{"compound": "oxygen vacancy near the SiO2/Si(111) interface", "system": "2.2 Å into the amorphous SiO2 from interface 2, at a site bonded to 2 Si", "method": "HSE06 hybrid DFT", "remark": "one site in one model; this method missed its lab check", "29Si isotropic hyperfine interaction at the main spin-bearing atom, charge state +1 [MHz]": -1264.0}